Computed values

K on In's site in bixbyite In2O3 [Ia-3] (S6-symmetric In site, charge -2) was studied in r2SCAN meta-GGA (remark: rough, as an atom is too loosely held to be harmonic), where its stretching force constant between potassium and each of its 6 nearest oxygen atoms equals 2.5 eV/Å².